PBE0-D3(BJ)/SMD//B3LYP-D4 with no outer waters and a literature proton hydration energy gives the reaction [Ru(C6H5O2)(H2O)4]²⁺ ⇌ [Ru(C6H4O2)(H2O)4]⁺ + H⁺ in aqueous solution (ligand, in any protonation state: catecholate) (remark: the same calculation in ωB97M-V/SMD missed its lab check; the method's mean absolute error on like measurements is 4.1 log units) an acid ionization constant (pK_a) at 25 °C of -2.9. r2SCAN-D4/SMD//B3LYP-D4 with 12 explicit outer waters gives the reaction [Zn(NH2OH)(H2O)5]²⁺ ⇌ [Zn(NH2OH)(OH)(H2O)4]⁺ + H⁺ in aqueous solution (ligand, in any protonation state: hydroxylamine) (remark: the same calculation in ωB97M-V/SMD missed its lab check; the method's mean absolute error on like measurements is 2.6 log units) an acid ionization constant (pK_a) at 25 °C of 4.4. ωB97M-V/C-PCM//B3LYP-D4 with no outer waters and a literature proton hydration energy predicts that the aqueous equilibrium [Fe(OH)(H2O)5]⁺ ⇌ [Fe(OH)2(H2O)3] + H2O + H⁺ (remark: the same calculation in ωB97M-V/SMD missed its lab check) has an acid ionization constant (pK_a) at 25 °C of 10.1. DLPNO-CCSD(T)/CBS//B3LYP-D4 plus ωB97M-V/SMD solvation with no outer waters and a literature proton hydration energy gives the aqueous equilibrium [TeOF(OH)4]⁻ ⇌ [TeO2F(OH)3]²⁻ + H⁺ (remark: the same calculation in ωB97M-V/SMD missed its lab check; the method's mean absolute error on like measurements is 4.4 log units) an acid ionization constant (pK_a) at 25 °C of 15.2. ωB97M-V/SMD//B3LYP-D4 with no outer waters and a literature proton hydration energy gives the dissociation of [Ru(C2H8N2)(H2O)4]³⁺ into [Ru(C2H8N2)(OH)(H2O)3]²⁺ and H⁺ in water (ligand, in any protonation state: ethylenediamine) (remark: this method missed its lab check; the method's mean absolute error on like measurements is 4.1 log units) an acid ionization constant (pK_a) at 25 °C of -5.0 and a ΔrG⦵(25 °C) of -28.3 kJ/mol. ωB97M-V/SMD//B3LYP-D4 with 12 explicit outer waters predicts that the dissociation of [Ni(H2O)6]³⁺ into [Ni(OH)(H2O)5]²⁺ and H⁺ in water (remark: this method missed its lab check; the method's mean absolute error on like measurements is 1.6 log units; a ligand is largely a radical, so the oxidation state is only formal) has an acid ionization constant (pK_a) at 25 °C of -2.4 and a ΔrG⦵(25 °C) of -13.7 kJ/mol. ωB97M-V/SMD//B3LYP-D4 with no outer waters and a literature proton hydration energy gives the formation of the [Ir(OH)4(H2O)2]⁻ anion by H⁺ release from aqueous [Ir(OH)3(H2O)3] (remark: this method missed its lab check; the method's mean absolute error on like measurements is 4.1 log units) an acid ionization constant (pK_a) at 25 °C of 10.1 and a ΔrG⦵(25 °C) of 57.7 kJ/mol. LC-ωPBE-D3(BJ)/SMD//B3LYP-D4 with no outer waters and a literature proton hydration energy gives the reaction [Sc(HO2)(H2O)5]²⁺ ⇌ [Sc(HO2)(OH)(H2O)4]⁺ + H⁺ in aqueous solution (ligand, in any protonation state: peroxide) (remark: the same calculation in ωB97M-V/SMD missed its lab check; the method's mean absolute error on like measurements is 4.1 log units) an acid ionization constant (pK_a) at 25 °C of 5.9. DLPNO-CCSD(T)/CBS//B3LYP-D4 plus ωB97M-V/SMD solvation with no outer waters and a literature proton hydration energy predicts that the dissociation of [In(NH3)(H2O)5]³⁺ into [In(NH3)(OH)(H2O)4]²⁺ and H⁺ in water (remark: the same calculation in ωB97M-V/SMD missed its lab check; the method's mean absolute error on like measurements is 4.4 log units) has an acid ionization constant (pK_a) at 25 °C of 0.3. r2SCAN-D4/SMD//B3LYP-D4 with 12 explicit outer waters predicts that the formation of the [Cr(OH)4(H2O)2]⁻ anion by H⁺ release from aqueous [Cr(OH)3(H2O)3] (remark: the same calculation in ωB97M-V/SMD missed its lab check; the method's mean absolute error on like measurements is 2.6 log units) has an acid ionization constant (pK_a) at 25 °C of 6.7. r2SCAN-D4/SMD//B3LYP-D4 with 12 explicit outer waters gives the formation of the [Ag(SO4)(H2O)3]⁻ anion by H⁺ release from aqueous [Ag(HSO4)(H2O)3] (ligand, in any protonation state: sulfate) (remark: the same calculation in ωB97M-V/SMD missed its lab check; the method's mean absolute error on like measurements is 2.6 log units) an acid ionization constant (pK_a) at 25 °C of 1.0. r2SCAN-D4/SMD//B3LYP-D4 with 12 explicit outer waters gives the aqueous equilibrium [Ga(C6H6O7)(H2O)4]⁺ ⇌ [Ga(C6H5O7)(H2O)3] + H2O + H⁺ (ligand, in any protonation state: citrate) (remark: the same calculation in ωB97M-V/SMD missed its lab check; the method's mean absolute error on like measurements is 2.6 log units) an acid ionization constant (pK_a) at 25 °C of 2.1. DLPNO-CCSD(T)/CBS//B3LYP-D4 plus ωB97M-V/SMD solvation with no outer waters and a literature proton hydration energy gives the acid dissociation [In(C3H3O4)(H2O)5]²⁺ ⇌ [In(C3H2O4)(H2O)4]⁺ + H2O + H⁺ in water (ligand, in any protonation state: malonate) (remark: the same calculation in ωB97M-V/SMD missed its lab check; the method's mean absolute error on like measurements is 4.4 log units) an acid ionization constant (pK_a) at 25 °C of -2.3. ωB97M-V/SMD//B3LYP-D4 with 12 explicit outer waters predicts that the reaction [Ba(OH)(H2O)7]⁺ ⇌ [Ba(OH)2(H2O)5] + H2O + H⁺ in aqueous solution (remark: this method missed its lab check; the method's mean absolute error on like measurements is 1.6 log units) has an acid ionization constant (pK_a) at 25 °C of 15.5 and a ΔrG⦵(25 °C) of 88.7 kJ/mol. PBE0-D3(BJ)/SMD//B3LYP-D4 with 12 explicit outer waters gives the reaction [TiO(H3PO4)(H2O)4]²⁺ ⇌ [TiO(H2PO4)(H2O)4]⁺ + H⁺ in aqueous solution (ligand, in any protonation state: phosphate) (remark: the same calculation in ωB97M-V/SMD missed its lab check; the method's mean absolute error on like measurements is 2.2 log units) an acid ionization constant (pK_a) at 25 °C of -1.6. DLPNO-CCSD(T)/CBS//B3LYP-D4 plus ωB97M-V/SMD solvation with no outer waters and a literature proton hydration energy predicts that the aqueous equilibrium C4H14N3⁺ ⇌ C4H13N3 + H⁺ (ligand, in any protonation state: diethylenetriamine) (remark: the same calculation in ωB97M-V/SMD missed its lab check; the method's mean absolute error on like measurements is 3.2 log units) has an acid ionization constant (pK_a) at 25 °C of 12.1. LC-ωPBE-D3(BJ)/SMD//B3LYP-D4 with no outer waters and a literature proton hydration energy gives the reaction [Ga(C6H5O2)(H2O)4]²⁺ ⇌ [Ga(C6H4O2)(H2O)4]⁺ + H⁺ in aqueous solution (ligand, in any protonation state: catecholate) (remark: the same calculation in ωB97M-V/SMD missed its lab check; the method's mean absolute error on like measurements is 4.1 log units) an acid ionization constant (pK_a) at 25 °C of -2.9. DLPNO-CCSD(T)/CBS//B3LYP-D4 plus ωB97M-V/SMD solvation with no outer waters and a literature proton hydration energy gives the aqueous equilibrium [Si(C2H3O2)(OH)4]⁻ ⇌ [SiO2(C2H3O2)(OH)]²⁻ + H2O + H⁺ (ligand, in any protonation state: acetate) (remark: the same calculation in ωB97M-V/SMD missed its lab check; the method's mean absolute error on like measurements is 4.4 log units) an acid ionization constant (pK_a) at 25 °C of 25.4. PBE0-D3(BJ)/SMD//B3LYP-D4 with 12 explicit outer waters predicts that the aqueous equilibrium [Au(H2O)2]⁺ ⇌ [Au(OH)(H2O)] + H⁺ (remark: the same calculation in ωB97M-V/SMD missed its lab check; the method's mean absolute error on like measurements is 2.2 log units) has an acid ionization constant (pK_a) at 25 °C of 3.9. LC-ωPBE-D3(BJ)/SMD//B3LYP-D4 with no outer waters and a literature proton hydration energy gives the ionization equilibrium Fe(OH)3(H2O)3 ⇄ H⁺ + Fe(OH)4⁻ + 2 H2O in aqueous medium (remark: the same calculation in ωB97M-V/SMD missed its lab check; the method's mean absolute error on like measurements is 4.1 log units) an acid ionization constant (pK_a) at 25 °C of 1.3. DLPNO-CCSD(T)/CBS//B3LYP-D4 plus ωB97M-V/SMD solvation with no outer waters and a literature proton hydration energy gives the aqueous equilibrium [TaF5(OH)]⁻ ⇌ [TaOF5]²⁻ + H⁺ (remark: the same calculation in ωB97M-V/SMD missed its lab check; the method's mean absolute error on like measurements is 4.4 log units) an acid ionization constant (pK_a) at 25 °C of 7.1. r2SCAN-D4/SMD//B3LYP-D4 with 12 explicit outer waters predicts that the reaction [VO(C6H5O2)(OH)(H2O)2]⁺ ⇌ [VO(C6H5O2)(OH)2] + H2O + H⁺ in aqueous solution (ligand, in any protonation state: catecholate) (remark: the same calculation in ωB97M-V/SMD missed its lab check; the method's mean absolute error on like measurements is 2.6 log units) has an acid ionization constant (pK_a) at 25 °C of 2.1. ωB97M-V/SMD//B3LYP-D4 with 12 explicit outer waters gives the aqueous equilibrium [Ce(NH2OH)(H2O)7]³⁺ ⇌ [Ce(NH2O)(H2O)6]²⁺ + H2O + H⁺ (ligand, in any protonation state: hydroxylamine) (remark: this method missed its lab check; the method's mean absolute error on like measurements is 1.6 log units) an acid ionization constant (pK_a) at 25 °C of 7.3 and a ΔrG⦵(25 °C) of 41.7 kJ/mol. PBE0-D3(BJ)/SMD//B3LYP-D4 with no outer waters and a literature proton hydration energy gives the dissociation step [Ta(OH)4(H2O)2]⁺ = [TaO(OH)3(H2O)2] + H⁺ (aqueous) (remark: the same calculation in ωB97M-V/SMD missed its lab check; the method's mean absolute error on like measurements is 4.1 log units) an acid ionization constant (pK_a) at 25 °C of 4.0.